DFT results

free-standing (011) slab of monoclinic (P21/c) HfO₂ with 8 cation layers, with 1 HCl taken up on each face per 37 Å² cell by r2SCAN+rVV10 (remark: not checked against measurements) -> surface formation energy (mean of both faces, relative to the crystal and free HCl at 0 K) 0.70 J m⁻², energy measured from the monoclinic (P21/c) bulk and a reservoir of free HCl at 0 K 203.8 meV per cation, energy of adsorption on the initially bare film, per HCl (negative when energetically favoured) -2.985 eV
a free-standing (001) film of 8 cation layers cut from polar orthorhombic (Pca21) ZrO2, polar axis c, with 2 H2O taken up on each face and 1 × (H⁺ taken off on the positive face and H⁺ added on the negative face) per 27 Å² cell by LDA on r2SCAN+rVV10 geometries (remark: not checked against measurements) -> surface formation energy (mean of both faces, relative to the crystal and free H2O at 0 K) -0.61 J m⁻², energy measured from the monoclinic (P21/c) bulk and a reservoir of free H₂O at 0 K -86.1 meV per cation, parent bulk phase energy with the monoclinic (P21/c) bulk set to zero 40.1 meV per cation
a free-standing (010) film of 8 cation layers cut from monoclinic (P21/c) Hf0.5Zr0.5O2, Hf and Zr in alternate planes, bare by one-shot HSE06 on r2SCAN+rVV10 orbitals and geometries (remark: not checked against measurements) -> surface formation energy (mean of both faces) 1.38 J m⁻², E − E(bulk monoclinic P21/c) 285.7 meV per cation